Simulation summary

formula	system	theory	remark	average phonon-defect relaxation rate 1/τ at 0.5 THz, mass mismatch only [ns⁻¹]	average phonon-defect relaxation rate 1/τ at 1 THz, mass mismatch only [ns⁻¹]	average phonon-defect relaxation rate 1/τ at 1.5 THz, mass mismatch only [ns⁻¹]	average phonon-defect relaxation rate 1/τ at 2 THz, mass mismatch only [ns⁻¹]	average phonon-defect relaxation rate 1/τ at 3 THz, mass mismatch only [ns⁻¹]	average phonon-defect relaxation rate 1/τ at 4 THz, mass mismatch only [ns⁻¹]
bixbyite In$_{2}$O$_{3}$	Er substitutional on In, indium site of C2 point symmetry, charge q = +2, scattering from mobile carriers omitted, [defect] = 1 × 10²⁶ m⁻³	r2SCAN + T-matrix and Boltzmann transport	this method missed its lab check on dopants that give free carriers	0.0033	0.057	0.34	1.5	12	17